Formula  System  Method  Remark  Infrared intensity (per cell, summed over both in-plane directions) [km/mol]
α-cristobalite SiO₂(101) with a single-silanol density of 4.9 nm⁻²  band of the Si-O stretch of OH bonded to Hf and Si (mixed with the bend of OH bonded to Si; motion of the slab's own bonds; one mode per cell) at the reacting site after the step O-HfCl3* + Me2NNH2 → O-HfCl2(NHNMe2)* + HCl (earlier: HfCl4 binds at O-H and loses Cl as HCl), 1.6 nm² cell  PBEsol  not checked against measurements; the product may have lower forms; rough, from few k-points  150